Crystal; Symmetry; Method; Result
BaNiGe; C2/m, #12; r2SCAN; "quadrupole coupling size (Ni) 13.9 MHz; highest NQR line (Ni) 7.02 MHz; field gradient Vzz (Ge) 10.8 ×10²¹ V/m²; field gradient's asymmetry (Ge) 0.82; quadrupole coupling size (Ge) 51.0 MHz; highest NQR line (Ge) 8.01 MHz"
Hf2FePt9; P4/mmm, #123; r2SCAN; "mean Bader charge (Hf) 2.00 e; mean Bader charge (Fe) 1.05 e; mean Bader charge (Pt) -0.56 e"